First-principles data

a-InGaZnO4 obtained at a quenching rate of 3 K ps⁻¹, O atom (bonded to 3 In at 2.09 to 2.11 Å), defect-free, melt-quenched sample 8; DFT (r2SCAN) (remark: such values missed their lab check; a learned potential made the glass); quadrupole coupling C_Q of ¹⁷O 2.96 MHz; field-gradient asymmetry η 0.38
amorphous InGaZnO_x (In/Ga/Zn molar ratio 2/1/1), O atom (bonded to 3 In at 2.06 to 2.20 Å), defect-free, melt-quenched sample 5; HSE06 on r²SCAN geometries (remark: such values missed their lab check; a learned potential made the glass); quadrupole coupling C_Q of ¹⁷O 3.78 MHz
amorphous InGaZnO_x (In/Ga/Zn molar ratio 4/2/3), O atom (bonded to 1 In and 2 Ga; 2.03 Å from the defect) at interstitial H (charge -1; as a hydroxyl; nearest metals Zn at 2.6 Å, In at 2.6 Å, In at 2.7 Å, Ga at 2.8 Å and Ga at 3.1 Å); LAK on r²SCAN geometries (remark: such values missed their lab check; a learned potential made the glass; it may ionize in a larger cell; metals trap two of the electrons, and in HSE06 such forms are almost never as stable as charge +1); quadrupole coupling C_Q of ¹⁷O -4.15 MHz
non-crystalline Ga-Zn oxide of metal composition Ga:Zn = 1:2, O atom (bonded to 3 Zn; 3.21 Å from the defect) at an O vacancy holding two H (charge 0; as two H on metals; the missing O was bonded to 1 Ga and 3 Zn; nearest metals Zn at 1.6 Å, Ga at 1.9 Å, Zn at 1.9 Å, Zn at 3.0 Å and Zn at 3.2 Å); DFT (r2SCAN) (remark: such values missed their lab check; a learned potential made the glass); quadrupole coupling C_Q of ¹⁷O 2.20 MHz; field-gradient asymmetry η 0.52